According to hybrid DFT (HSE06), a Ru_Al center in ordered Sc0.125Al0.875N in Cm, monoclinic (alloy with ordered site occupancy, 2a crystallographic site with 4 adjacent nitrogen atoms, 1.91 Å away on average) (remark: a charge may not be stable; the carriers may be the host's own) has an upper limit of the stable charge-state range of 3 e. According to DD-RSH-CAM, a Ce_Zn center in indium gallium zinc oxide in R3m, rhombohedral (remark: a further charge may be stable; not checked against measurements) has an upper limit of the stable charge-state range of 2 e and a lowest stable net charge of 0.00 e. At the DD-RSH-CAM level, an Al_i center in β-silicon nitride (remark: a lower state may be missing; a further charge may be stable; this method missed its lab check) shows an upper limit of the stable charge-state range of 3 e. At the hybrid DFT (HSE06) level, a Li_i center in bixbyite indium(III) oxide (remark: a lower state may be missing; this method missed its lab check) shows an upper limit of the stable charge-state range of 1 e and a lowest stable net charge of 0.00 e. According to r²SCAN with HSE06 band edges, a H_F center in trigonal yttrium oxyfluoride has an upper limit of the stable charge-state range of 2 e. According to DD-RSH-CAM, a Si_Zn center in zinc blende ZnTe has an upper limit of the stable charge-state range of 2 e. At the hybrid DFT (HSE06) level, an Al_Ge center in diamond-cubic germanium in Fd-3m, cubic (remark: this method missed its lab check) shows an upper limit of the stable charge-state range of 0.00 e and a lowest stable net charge of -1 e. At the r²SCAN with HSE06 band edges level, Br on C's site in 3C-SiC in F-43m (remark: a further charge may be stable) shows an upper limit of the stable charge-state range of 3 e and a lowest stable net charge of 0.00 e.